Relaxed structures from a DFT study of interstitial B at the Si core of the basal 90° Shockley partial in SiC (P63mc)

They can include metastable forms and reference structures, such as a clean host or a free molecule. Learned potentials proposed many of the starting structures, and made any amorphous part.

The defect in the dipole's cell (BC448Si448, charge -1), relaxed in r2SCAN:
897
Lattice="19.5527 -20.1928 -1.5565 17.7566 20.1928 1.5522 0 0 12.3107" pbc="T T T"
Si 8.974 -2.386 -0.183
C 8.888 -5.503 -0.064
C 26.529 -2.762 -0.052
C 17.588 -17.962 0.009
Si 19.375 -17.342 0.007
C 19.46 -15.448 -0.001
Si 15.949 -14.786 0
Si 21.246 -14.824 -0.005
C 15.977 -12.896 -0.006
C 21.286 -12.923 -0.01
Si 14.211 -12.267 -0.009
Si 19.514 -12.288 -0.008
Si 24.854 -12.312 -0.02
C 14.207 -10.394 -0.013
C 19.52 -10.396 -0.01
C 24.864 -10.404 -0.017
Si 12.43 -9.787 -0.019
Si 17.743 -9.764 -0.01
Si 23.081 -9.761 -0.013
Si 28.432 -9.762 -0.023
C 12.411 -7.913 -0.022
C 17.718 -7.873 -0.01
C 23.069 -7.855 -0.012
C 28.439 -7.838 -0.023
Si 8.882 -7.352 -0.04
Si 14.171 -7.28 -0.013
Si 19.488 -7.242 -0.009
Si 24.851 -7.21 -0.014
Si 30.231 -7.206 -0.024
C 14.129 -5.403 -0.008
C 19.431 -5.354 -0.007
C 24.815 -5.312 -0.015
C 30.256 -5.298 -0.027
Si 10.643 -4.886 -0.019
Si 5.407 -4.813 -0.021
Si 15.874 -4.747 -0.005
Si 21.198 -4.711 -0.008
Si 32.075 -4.691 -0.006
Si 26.606 -4.644 -0.036
C 10.652 -3.055 -0.007
C 5.491 -2.927 -0.015
C 15.773 -2.856 0.004
C 21.076 -2.819 -0.005
C 32.164 -2.793 0.005
Si 13.989 -2.253 0.006
Si 3.79 -2.239 0.017
Si 19.263 -2.201 0.001
Si 24.673 -2.141 -0.005
Si 30.372 -2.108 0.024
C 13.785 -0.366 0.031
C 19.038 -0.316 0.013
C 24.341 -0.263 -0.001
C 36.003 -0.302 0.027
Si 0.496 0.322 0.032
C 4.059 -0.347 0.082
C 30.788 -0.237 0.119
Si 5.934 0.243 0.129
Si 11.992 0.229 0.074
Si 32.55 0.361 0.059
Si 9.406 0.204 1.205
B 27.062 -0.166 1.256
C 8.071 -3.027 1.365
C 8.969 2.095 1.416
C 20.24 -17.979 1.548
C 22.124 -15.467 1.536
C 16.816 -15.425 1.539
Si 23.922 -14.852 1.526
Si 18.59 -14.806 1.537
C 13.33 -12.873 1.53
C 18.627 -12.91 1.532
C 23.955 -12.942 1.522
Si 16.861 -12.277 1.531
Si 22.18 -12.297 1.528
C 11.55 -10.403 1.52
C 16.861 -10.394 1.529
C 22.19 -10.399 1.527
C 27.539 -10.413 1.517
Si 9.773 -9.804 1.513
Si 15.086 -9.771 1.527
Si 20.408 -9.763 1.529
Si 25.759 -9.758 1.522
C 9.764 -7.939 1.506
C 15.062 -7.889 1.525
C 20.388 -7.864 1.53
C 25.757 -7.842 1.523
Si 11.529 -7.323 1.523
Si 16.824 -7.255 1.529
Si 22.165 -7.229 1.528
Si 27.543 -7.188 1.517
C 6.256 -5.456 1.516
C 11.508 -5.462 1.529
C 16.77 -5.37 1.533
C 22.114 -5.336 1.53
C 27.54 -5.278 1.51
Si 8.028 -4.876 1.457
Si 13.241 -4.786 1.53
Si 18.526 -4.727 1.534
Si 23.893 -4.684 1.525
Si 29.363 -4.645 1.515
C 2.889 -2.872 1.547
C 13.166 -2.895 1.543
C 18.41 -2.834 1.541
C 23.777 -2.789 1.526
C 29.397 -2.76 1.513
Si 6.372 -2.358 1.53
Si 11.395 -2.31 1.528
Si 16.61 -2.217 1.546
Si 21.945 -2.181 1.532
Si 27.512 -2.073 1.53
C 21.699 -0.299 1.536
Si 19.902 0.324 1.541
Si 25.203 0.409 1.532
C 19.73 2.218 1.539
C 24.961 2.302 1.518
Si 10.754 2.757 1.517
Si 16.156 2.821 1.547
Si 21.479 2.858 1.533
Si 26.682 2.966 1.486
C 5.251 4.696 1.539
C 10.69 4.659 1.531
C 16.069 4.712 1.541
C 21.4 4.745 1.532
C 26.673 4.838 1.515
Si 7.058 5.307 1.51
Si 12.471 5.316 1.539
Si 17.84 5.354 1.539
Si 23.155 5.393 1.525
Si 28.43 5.464 1.539
C 7.079 7.227 1.525
C 12.445 7.226 1.539
C 17.798 7.25 1.538
C 23.121 7.277 1.528
C 28.427 7.33 1.538
Si 10.655 7.854 1.536
Si 16.014 7.87 1.54
Si 21.344 7.883 1.533
Si 26.652 7.917 1.527
C 10.658 9.77 1.538
C 16.006 9.765 1.542
C 21.329 9.763 1.536
C 26.644 9.78 1.526
Si 14.228 10.405 1.542
Si 19.558 10.395 1.54
Si 24.867 10.383 1.53
C 14.249 12.311 1.546
C 19.571 12.286 1.544
C 24.865 12.251 1.531
Si 16.037 12.932 1.548
Si 21.346 12.898 1.541
C 21.389 14.78 1.545
Si 33.106 -2.17 1.561
C 11.155 -0.421 1.595
C 1.349 -0.317 1.567
C 16.39 -0.331 1.567
C 33.383 -0.277 1.596
Si 3.154 0.302 1.578
Si 14.571 0.285 1.588
Si 35.172 0.336 1.576
C 3.357 2.193 1.56
C 14.383 2.178 1.552
C 30.104 2.337 1.555
Si 5.184 2.796 1.55
Si 31.876 2.915 1.561
C 31.936 4.8 1.552
C 16.092 14.825 1.554
Si 17.887 15.45 1.555
C 18.001 17.347 1.566
Si 16.248 17.995 1.571
Si 30.012 0.448 1.678
C 6.745 -0.523 1.764
C 28.457 -0.347 2.099
C 8.277 -0.527 2.475
Si 8.808 -2.357 2.908
Si 8.881 -7.339 3.041
C 8.877 -5.478 3.019
Si 10.617 -4.83 3.049
Si 26.611 -4.638 3.047
C 26.527 -2.738 3.039
Si 7.943 2.719 2.975
C 7.956 4.64 3.027
C 17.589 -17.961 3.087
Si 19.374 -17.34 3.085
C 19.459 -15.447 3.077
Si 15.956 -14.777 3.076
Si 21.245 -14.823 3.073
C 15.981 -12.892 3.071
C 21.284 -12.922 3.068
Si 14.213 -12.27 3.069
Si 19.514 -12.287 3.071
Si 24.856 -12.314 3.058
C 14.208 -10.398 3.066
C 19.52 -10.396 3.069
C 24.866 -10.404 3.062
Si 12.433 -9.791 3.06
Si 17.742 -9.765 3.069
Si 23.083 -9.76 3.065
Si 28.432 -9.76 3.057
C 12.417 -7.923 3.057
C 17.718 -7.873 3.069
C 23.071 -7.853 3.066
C 28.44 -7.835 3.059
Si 14.173 -7.281 3.063
Si 19.488 -7.242 3.069
Si 24.854 -7.206 3.063
Si 30.229 -7.196 3.067
C 14.131 -5.405 3.065
C 19.433 -5.353 3.072
C 24.82 -5.304 3.064
C 30.251 -5.28 3.074
Si 5.408 -4.818 3.066
Si 15.873 -4.746 3.072
Si 21.2 -4.709 3.07
Si 32.07 -4.676 3.075
C 5.495 -2.94 3.076
C 10.574 -2.936 3.058
C 15.767 -2.853 3.081
C 21.084 -2.816 3.076
C 32.147 -2.778 3.092
Si 3.784 -2.248 3.087
Si 13.979 -2.247 3.088
Si 19.269 -2.201 3.079
Si 24.661 -2.129 3.053
Si 30.326 -2.055 3.077
C 3.973 -0.35 3.122
C 13.697 -0.365 3.143
C 19.062 -0.315 3.084
C 24.326 -0.254 3.071
C 36.027 -0.302 3.111
Si 0.516 0.321 3.115
Si 17.256 0.31 3.092
Si 22.543 0.346 3.068
Si 27.484 0.631 3.133
C 6.07 2.13 3.073
C 11.663 2.12 3.088
C 17.074 2.204 3.083
C 22.363 2.241 3.071
C 32.725 2.271 3.102
C 27.527 2.449 3.07
Si 2.492 2.83 3.103
Si 13.455 2.783 3.091
Si 18.832 2.839 3.077
Si 24.096 2.901 3.057
Si 34.496 2.877 3.098
Si 29.294 2.995 3.092
C 13.378 4.681 3.08
C 18.744 4.728 3.075
C 24.04 4.784 3.065
C 29.307 4.857 3.082
Si 9.76 5.279 3.065
Si 15.159 5.336 3.08
Si 20.505 5.369 3.07
Si 25.788 5.442 3.054
Si 31.076 5.444 3.087
C 9.759 7.207 3.073
C 15.123 7.239 3.079
C 20.464 7.26 3.072
C 25.771 7.312 3.063
Si 7.979 7.862 3.067
Si 13.334 7.862 3.08
Si 18.685 7.877 3.076
Si 23.996 7.901 3.066
Si 29.313 7.926 3.076
C 13.332 9.767 3.081
C 18.672 9.764 3.078
C 23.983 9.77 3.069
Si 11.552 10.421 3.078
Si 16.898 10.4 3.081
Si 22.211 10.389 3.074
C 11.566 12.343 3.08
C 16.918 12.297 3.085
C 22.216 12.27 3.078
Si 18.698 12.918 3.084
Si 23.989 12.868 3.07
Si 13.362 12.956 3.085
C 18.752 14.807 3.09
C 13.407 14.854 3.092
Si 20.537 15.427 3.087
Si 15.215 15.47 3.095
C 15.325 17.367 3.107
Si 18.91 17.979 3.105
C 30.805 -0.195 3.22
Si 5.766 0.24 3.153
Si 11.821 0.22 3.19
Si 32.569 0.376 3.152
Si 8.34 0.214 4.297
C 8.057 -3.006 4.498
C 8.797 2.081 4.506
C 20.235 -17.978 4.625
C 22.122 -15.466 4.611
C 16.812 -15.43 4.617
Si 23.921 -14.851 4.601
Si 18.588 -14.808 4.616
C 13.328 -12.876 4.608
C 18.625 -12.912 4.611
C 23.954 -12.941 4.598
Si 16.859 -12.279 4.611
Si 22.179 -12.297 4.605
C 11.55 -10.405 4.599
C 16.86 -10.395 4.609
C 22.19 -10.398 4.605
C 27.539 -10.413 4.594
Si 9.773 -9.805 4.588
Si 15.085 -9.772 4.605
Si 20.409 -9.762 4.607
Si 25.76 -9.756 4.599
C 9.765 -7.941 4.579
C 15.061 -7.888 4.604
C 20.39 -7.862 4.608
C 25.76 -7.836 4.602
Si 11.528 -7.32 4.587
Si 16.823 -7.255 4.607
Si 22.168 -7.225 4.606
Si 27.546 -7.182 4.598
C 6.256 -5.462 4.597
C 11.506 -5.456 4.582
C 16.769 -5.37 4.61
C 22.12 -5.33 4.608
C 27.536 -5.259 4.598
Si 8.02 -4.868 4.556
Si 13.247 -4.796 4.604
Si 18.525 -4.727 4.611
Si 23.9 -4.672 4.606
Si 29.335 -4.595 4.605
C 2.891 -2.866 4.629
C 13.18 -2.917 4.615
C 18.408 -2.835 4.614
C 23.799 -2.77 4.616
C 29.329 -2.617 4.624
Si 11.414 -2.363 4.628
Si 6.376 -2.299 4.612
Si 16.611 -2.217 4.619
Si 21.953 -2.177 4.615
Si 33.122 -2.17 4.622
Si 27.381 -2.062 4.561
C 16.404 -0.331 4.625
C 21.715 -0.294 4.622
C 26.818 -0.227 4.603
Si 14.596 0.287 4.642
Si 19.905 0.325 4.623
Si 25.089 0.401 4.639
C 3.371 2.188 4.646
C 14.399 2.18 4.624
C 19.726 2.218 4.616
C 24.959 2.298 4.61
C 30.153 2.406 4.637
Si 10.685 2.685 4.601
Si 5.204 2.781 4.635
Si 16.164 2.824 4.62
Si 21.472 2.859 4.607
Si 31.905 2.942 4.636
Si 26.662 3.017 4.601
C 10.657 4.619 4.611
C 5.258 4.686 4.62
C 16.074 4.714 4.617
C 21.398 4.747 4.608
C 31.949 4.818 4.629
C 26.661 4.866 4.605
Si 7.065 5.293 4.59
Si 12.454 5.296 4.616
Si 17.843 5.355 4.614
Si 23.147 5.408 4.597
Si 28.43 5.465 4.617
C 7.081 7.219 4.603
C 12.437 7.216 4.616
C 17.8 7.251 4.615
C 23.117 7.287 4.603
C 28.428 7.33 4.615
Si 10.653 7.855 4.613
Si 16.015 7.871 4.617
Si 21.342 7.887 4.61
Si 26.651 7.919 4.604
C 10.658 9.771 4.615
C 16.007 9.765 4.619
C 21.327 9.766 4.613
C 26.643 9.78 4.603
Si 14.229 10.406 4.619
Si 19.557 10.396 4.617
Si 24.867 10.386 4.607
C 14.25 12.311 4.622
C 19.57 12.286 4.622
C 24.866 12.257 4.607
Si 16.038 12.932 4.624
Si 21.345 12.898 4.619
C 16.094 14.825 4.63
C 21.387 14.779 4.623
Si 17.889 15.451 4.631
C 18.007 17.348 4.643
Si 16.255 17.995 4.647
C 6.595 -0.403 4.694
C 1.364 -0.317 4.665
C 33.408 -0.28 4.67
Si 3.182 0.297 4.681
Si 35.183 0.337 4.652
C 11.024 -0.534 4.839
Si 29.989 0.545 4.752
C 9.483 -0.554 5.516
Si 27.874 0.567 5.863
Si 8.973 -2.386 5.972
C 15.972 -12.903 6.149
C 21.285 -12.923 6.146
Si 14.207 -12.273 6.148
Si 19.513 -12.288 6.148
Si 24.854 -12.312 6.136
C 14.205 -10.398 6.144
C 19.52 -10.397 6.146
C 24.865 -10.402 6.139
Si 12.43 -9.787 6.138
Si 17.743 -9.765 6.146
Si 23.084 -9.758 6.143
Si 28.433 -9.763 6.133
C 12.411 -7.913 6.134
C 17.718 -7.873 6.146
C 23.074 -7.849 6.144
C 28.443 -7.838 6.134
Si 8.882 -7.352 6.116
Si 14.17 -7.28 6.143
Si 19.488 -7.242 6.147
Si 24.858 -7.201 6.141
Si 30.233 -7.203 6.132
C 8.888 -5.503 6.091
C 14.128 -5.403 6.147
C 19.431 -5.353 6.149
C 24.828 -5.294 6.144
C 30.261 -5.288 6.131
Si 10.643 -4.886 6.136
Si 5.407 -4.813 6.135
Si 21.197 -4.709 6.146
Si 32.084 -4.691 6.146
Si 26.62 -4.622 6.143
C 10.652 -3.055 6.148
C 5.491 -2.926 6.141
C 21.073 -2.816 6.147
C 11.691 2.121 6.144
C 22.349 2.246 6.149
C 27.535 2.391 6.11
Si 7.955 2.723 6.094
Si 24.063 2.938 6.131
C 7.96 4.644 6.127
C 24.028 4.81 6.133
Si 9.761 5.283 6.145
Si 20.504 5.371 6.148
Si 25.778 5.463 6.137
C 20.464 7.261 6.149
C 25.767 7.326 6.143
Si 7.979 7.862 6.144
Si 23.991 7.906 6.144
C 23.981 9.773 6.147
Si 23.989 12.866 6.149
C 17.582 -17.964 6.168
Si 19.372 -17.343 6.164
C 19.458 -15.45 6.156
Si 15.941 -14.794 6.154
Si 21.245 -14.825 6.151
Si 15.873 -4.747 6.15
C 15.772 -2.856 6.158
C 32.181 -2.796 6.155
C 26.565 -2.691 6.155
Si 13.988 -2.253 6.16
Si 3.79 -2.239 6.173
Si 19.26 -2.2 6.153
Si 24.67 -2.12 6.172
Si 30.407 -2.104 6.159
C 13.785 -0.365 6.185
C 4.059 -0.347 6.239
C 19.042 -0.315 6.157
C 36.011 -0.302 6.196
C 24.353 -0.239 6.212
C 30.818 -0.239 6.242
Si 11.992 0.229 6.228
Si 0.5 0.322 6.194
Si 17.238 0.31 6.168
Si 22.535 0.354 6.174
Si 32.569 0.362 6.202
C 6.102 2.139 6.19
C 17.068 2.204 6.162
C 32.719 2.259 6.179
Si 2.487 2.833 6.179
Si 13.467 2.795 6.154
Si 18.827 2.84 6.156
Si 34.492 2.871 6.178
Si 29.286 3.007 6.162
C 13.384 4.688 6.155
C 18.742 4.729 6.153
C 29.304 4.861 6.164
Si 15.162 5.339 6.155
Si 31.074 5.441 6.164
C 9.76 7.209 6.15
C 15.125 7.24 6.155
Si 13.335 7.861 6.154
Si 18.684 7.877 6.154
Si 29.312 7.925 6.156
C 13.333 9.766 6.156
C 18.672 9.765 6.156
Si 11.554 10.418 6.154
Si 16.898 10.4 6.158
Si 22.209 10.39 6.152
C 11.572 12.334 6.156
C 16.917 12.298 6.163
C 22.215 12.27 6.156
Si 18.698 12.919 6.162
Si 13.365 12.954 6.16
C 18.752 14.809 6.169
C 13.413 14.851 6.164
Si 20.537 15.43 6.166
Si 15.22 15.468 6.17
C 15.334 17.364 6.181
Si 18.912 17.979 6.187
Si 5.934 0.243 6.285
Si 9.406 0.204 7.36
C 8.071 -3.027 7.52
C 28.179 -0.246 7.523
Si 8.028 -4.876 7.612
Si 27.655 -2.1 7.626
C 8.97 2.095 7.572
Si 26.656 3.004 7.642
C 20.237 -17.981 7.705
C 22.123 -15.468 7.691
C 16.806 -15.434 7.693
Si 23.922 -14.853 7.681
Si 18.584 -14.81 7.692
C 13.323 -12.887 7.685
C 18.624 -12.913 7.687
C 23.955 -12.942 7.677
Si 16.857 -12.281 7.686
Si 22.179 -12.297 7.683
C 11.55 -10.405 7.676
C 16.86 -10.397 7.684
C 22.19 -10.397 7.682
C 27.54 -10.414 7.672
Si 9.773 -9.805 7.67
Si 15.085 -9.773 7.682
Si 20.408 -9.763 7.684
Si 25.76 -9.757 7.677
C 9.764 -7.94 7.662
C 15.062 -7.89 7.68
C 20.389 -7.864 7.685
C 25.761 -7.838 7.678
Si 11.529 -7.323 7.678
Si 16.823 -7.255 7.684
Si 22.166 -7.228 7.683
Si 27.549 -7.191 7.673
C 6.256 -5.456 7.671
C 11.508 -5.462 7.684
C 16.769 -5.37 7.688
C 22.113 -5.334 7.684
C 27.555 -5.275 7.668
Si 13.241 -4.785 7.685
Si 18.524 -4.726 7.688
Si 23.889 -4.679 7.68
Si 29.382 -4.655 7.684
C 2.889 -2.872 7.704
C 13.166 -2.895 7.699
C 18.407 -2.833 7.694
C 23.763 -2.788 7.677
C 29.452 -2.76 7.694
Si 6.372 -2.358 7.685
Si 11.396 -2.31 7.683
Si 16.609 -2.216 7.7
Si 21.93 -2.177 7.686
Si 33.11 -2.171 7.712
C 11.156 -0.42 7.75
C 1.351 -0.318 7.728
C 16.39 -0.33 7.718
C 21.666 -0.295 7.689
Si 3.155 0.301 7.736
Si 14.571 0.285 7.741
Si 19.882 0.326 7.693
Si 35.16 0.336 7.739
Si 29.938 0.394 7.744
C 3.357 2.193 7.717
C 14.383 2.178 7.706
C 19.721 2.22 7.694
C 30.088 2.291 7.698
C 24.902 2.397 7.674
Si 5.184 2.795 7.706
Si 10.755 2.757 7.672
Si 16.156 2.821 7.701
Si 21.466 2.864 7.69
Si 31.861 2.895 7.71
C 5.251 4.695 7.695
C 10.69 4.659 7.686
C 16.07 4.712 7.696
C 21.395 4.75 7.687
C 31.924 4.783 7.704
C 26.661 4.86 7.666
Si 7.058 5.307 7.665
Si 12.472 5.316 7.694
Si 17.841 5.354 7.693
Si 23.145 5.406 7.682
Si 28.426 5.462 7.697
C 7.079 7.227 7.68
C 12.445 7.226 7.694
C 17.799 7.25 7.693
C 23.117 7.286 7.684
C 28.426 7.329 7.695
Si 10.656 7.854 7.691
Si 16.014 7.87 7.695
Si 21.341 7.887 7.689
Si 26.651 7.923 7.684
C 10.659 9.771 7.693
C 16.007 9.765 7.697
C 21.327 9.766 7.691
C 26.644 9.783 7.682
Si 14.228 10.405 7.697
Si 19.557 10.396 7.695
Si 24.866 10.384 7.686
C 14.249 12.312 7.7
C 19.571 12.287 7.7
C 24.865 12.252 7.686
Si 16.037 12.932 7.703
Si 21.345 12.899 7.696
C 16.093 14.825 7.709
C 21.388 14.781 7.701
Si 17.888 15.45 7.71
C 18.003 17.347 7.722
Si 16.25 17.995 7.725
C 33.356 -0.278 7.762
Si 25.055 0.537 7.786
C 6.746 -0.523 7.92
C 8.278 -0.527 8.631
Si 27.144 0.542 8.82
C 26.554 -2.695 9.126
Si 8.808 -2.357 9.063
Si 7.944 2.719 9.131
C 17.576 -17.964 9.241
Si 19.367 -17.342 9.239
C 19.455 -15.449 9.231
Si 15.948 -14.784 9.232
Si 21.243 -14.824 9.227
C 15.978 -12.897 9.226
C 21.283 -12.923 9.222
Si 14.21 -12.274 9.223
Si 19.512 -12.289 9.225
Si 24.856 -12.314 9.213
C 14.208 -10.4 9.219
C 19.52 -10.397 9.223
C 24.866 -10.404 9.216
Si 12.433 -9.792 9.215
Si 17.742 -9.766 9.223
Si 23.084 -9.759 9.22
Si 28.433 -9.764 9.211
C 12.418 -7.923 9.212
C 17.718 -7.874 9.223
C 23.073 -7.85 9.221
C 28.443 -7.842 9.212
Si 8.882 -7.339 9.196
Si 14.173 -7.282 9.218
Si 19.487 -7.242 9.224
Si 24.857 -7.203 9.218
Si 30.232 -7.206 9.225
C 8.877 -5.479 9.174
C 14.131 -5.404 9.22
C 19.431 -5.353 9.226
C 24.824 -5.296 9.214
C 30.258 -5.291 9.236
Si 5.408 -4.819 9.221
Si 10.617 -4.83 9.205
Si 15.873 -4.745 9.227
Si 21.197 -4.71 9.225
Si 32.076 -4.687 9.234
Si 26.616 -4.626 9.186
C 5.496 -2.941 9.232
C 10.575 -2.935 9.213
C 15.768 -2.852 9.236
C 21.074 -2.816 9.229
Si 3.784 -2.249 9.243
Si 13.979 -2.247 9.243
Si 19.262 -2.199 9.233
Si 24.633 -2.122 9.198
C 19.048 -0.313 9.239
C 24.209 -0.264 9.237
Si 17.248 0.311 9.247
Si 22.471 0.347 9.239
C 6.071 2.13 9.229
C 11.664 2.12 9.243
C 17.071 2.204 9.239
C 22.341 2.245 9.232
C 27.507 2.358 9.16
Si 13.455 2.783 9.246
Si 18.828 2.841 9.235
Si 24.062 2.934 9.23
Si 29.263 2.941 9.232
C 7.956 4.64 9.183
C 13.379 4.681 9.235
C 18.743 4.729 9.232
C 24.026 4.806 9.229
C 29.293 4.82 9.233
Si 9.761 5.279 9.22
Si 15.159 5.335 9.236
Si 20.504 5.371 9.229
Si 31.063 5.424 9.242
Si 25.779 5.453 9.211
C 9.76 7.206 9.228
C 15.123 7.239 9.234
C 20.464 7.261 9.229
C 25.767 7.319 9.218
Si 7.979 7.861 9.222
Si 13.334 7.861 9.235
Si 18.684 7.877 9.232
Si 23.992 7.904 9.224
Si 29.311 7.923 9.232
C 13.333 9.767 9.236
C 18.672 9.765 9.234
C 23.981 9.771 9.226
Si 11.553 10.42 9.233
Si 16.898 10.4 9.236
Si 22.21 10.39 9.23
C 11.568 12.342 9.235
C 16.917 12.298 9.24
C 22.215 12.271 9.234
Si 18.698 12.918 9.24
Si 23.989 12.868 9.226
Si 13.364 12.954 9.24
C 18.752 14.808 9.246
C 13.409 14.854 9.248
Si 20.537 15.427 9.243
Si 15.218 15.47 9.25
C 32.158 -2.782 9.252
Si 30.364 -2.108 9.268
C 3.975 -0.351 9.278
C 13.698 -0.365 9.298
C 36.017 -0.303 9.27
Si 5.767 0.239 9.309
Si 11.821 0.22 9.345
Si 0.511 0.32 9.272
Si 32.484 0.371 9.296
C 32.698 2.258 9.256
Si 2.49 2.829 9.259
Si 34.479 2.867 9.253
C 15.326 17.368 9.263
Si 18.91 17.979 9.262
C 30.63 -0.215 9.355
C 26.849 -0.23 10.486
Si 8.341 0.213 10.452
C 27.539 -10.415 10.749
Si 9.773 -9.807 10.744
C 9.765 -7.943 10.734
Si 11.528 -7.321 10.742
Si 27.545 -7.188 10.746
C 11.506 -5.456 10.737
C 27.535 -5.27 10.735
Si 8.02 -4.868 10.711
C 8.057 -3.007 10.653
Si 27.352 -2.068 10.711
Si 25.087 0.374 10.739
C 8.798 2.081 10.661
C 24.96 2.282 10.743
Si 26.669 2.99 10.709
C 26.659 4.85 10.737
Si 7.065 5.293 10.745
C 20.233 -17.979 10.777
Si 22.039 -17.361 10.776
C 22.121 -15.466 10.765
C 16.81 -15.43 10.772
Si 23.921 -14.851 10.756
Si 18.587 -14.809 10.771
C 13.331 -12.874 10.764
C 18.625 -12.912 10.765
C 23.954 -12.941 10.753
Si 16.859 -12.279 10.765
Si 22.179 -12.298 10.759
C 11.55 -10.407 10.753
C 16.86 -10.395 10.762
C 22.189 -10.399 10.759
Si 15.085 -9.772 10.759
Si 20.408 -9.763 10.761
Si 25.76 -9.758 10.754
C 15.061 -7.888 10.758
C 20.389 -7.864 10.762
C 25.758 -7.839 10.755
Si 16.823 -7.255 10.762
Si 22.166 -7.228 10.761
C 6.256 -5.462 10.752
C 16.769 -5.37 10.765
C 22.116 -5.333 10.761
Si 13.247 -4.796 10.759
Si 18.524 -4.727 10.766
Si 23.896 -4.678 10.759
Si 29.33 -4.608 10.764
C 2.891 -2.866 10.784
C 13.181 -2.916 10.771
C 18.408 -2.834 10.772
C 23.786 -2.782 10.757
C 29.324 -2.633 10.775
Si 11.415 -2.363 10.783
Si 6.376 -2.299 10.768
Si 16.611 -2.217 10.775
Si 21.941 -2.178 10.767
Si 33.114 -2.172 10.791
C 6.596 -0.403 10.85
C 1.364 -0.318 10.818
C 16.403 -0.331 10.784
C 21.668 -0.298 10.788
C 33.353 -0.279 10.811
Si 3.182 0.297 10.836
Si 14.596 0.287 10.799
Si 19.883 0.324 10.786
Si 35.154 0.337 10.799
C 3.371 2.187 10.8
C 14.399 2.18 10.78
C 19.72 2.219 10.776
C 30.131 2.375 10.791
Si 10.685 2.685 10.756
Si 5.204 2.781 10.79
Si 16.163 2.824 10.777
Si 21.467 2.861 10.773
Si 31.883 2.928 10.794
C 10.657 4.619 10.766
C 5.258 4.685 10.774
C 16.073 4.714 10.773
C 21.395 4.748 10.769
C 31.939 4.806 10.785
Si 12.454 5.296 10.771
Si 17.843 5.355 10.771
Si 23.146 5.407 10.767
Si 28.427 5.451 10.768
C 7.081 7.219 10.758
C 12.437 7.215 10.771
C 17.8 7.251 10.771
C 23.117 7.286 10.765
C 28.427 7.321 10.768
Si 10.654 7.854 10.768
Si 16.015 7.871 10.773
Si 21.341 7.887 10.768
Si 26.651 7.914 10.76
C 10.659 9.769 10.77
C 16.007 9.765 10.774
C 21.327 9.765 10.769
C 26.644 9.777 10.759
Si 14.229 10.406 10.774
Si 19.557 10.395 10.773
Si 24.868 10.384 10.763
C 14.251 12.311 10.778
C 19.57 12.286 10.778
C 24.866 12.256 10.763
Si 16.038 12.932 10.78
Si 21.345 12.897 10.775
C 16.094 14.826 10.787
C 21.387 14.778 10.779
Si 17.889 15.451 10.787
C 18.004 17.349 10.799
Si 16.252 17.995 10.805
C 11.025 -0.534 10.994
Si 29.916 0.524 10.979
C 9.483 -0.555 11.671
Si 27.719 0.598 11.885
C 27.547 2.438 12.226
Si 7.955 2.722 12.249
Si 17.236 0.309 12.33
Si 22.542 0.345 12.311
C 6.102 2.139 12.345
C 11.69 2.121 12.299
C 17.068 2.203 12.32
C 22.362 2.239 12.303
C 32.711 2.259 12.336
Si 13.467 2.795 12.31
Si 18.827 2.839 12.315
Si 24.096 2.896 12.294
Si 34.486 2.871 12.334
Si 29.289 3.011 12.314
C 7.96 4.643 12.282
C 13.384 4.688 12.311
C 18.742 4.728 12.311
C 24.04 4.781 12.294
C 29.31 4.866 12.318
Si 9.761 5.282 12.3
Si 15.162 5.338 12.311
Si 20.504 5.37 12.307
Si 25.789 5.438 12.289
Si 31.076 5.445 12.322
C 9.76 7.209 12.306
C 15.125 7.24 12.311
C 20.463 7.26 12.307
C 25.771 7.31 12.297
Si 7.979 7.861 12.3
Si 13.335 7.86 12.309
Si 18.684 7.877 12.31
Si 23.996 7.9 12.301
Si 29.313 7.921 12.309
C 13.334 9.764 12.311
C 18.672 9.764 12.312
C 23.984 9.769 12.303
Si 11.555 10.414 12.31
Si 16.898 10.4 12.314
Si 22.211 10.388 12.308
C 11.573 12.328 12.312
C 16.917 12.298 12.318
C 22.216 12.269 12.311
Si 18.698 12.918 12.318
Si 23.99 12.865 12.305
Si 13.365 12.951 12.317
C 18.752 14.809 12.324
C 13.413 14.85 12.323
Si 20.537 15.429 12.322
Si 15.219 15.469 12.327
C 15.328 17.367 12.339
Si 18.912 17.979 12.342
